First-principles data

[r2SCAN+rVV10] one N2 molecule on a freestanding defect-free InSe single layer, at its minimum within the opening: largest displacement of an atom of the sheet = 0.27 Å, net spin moment = 0.00 μB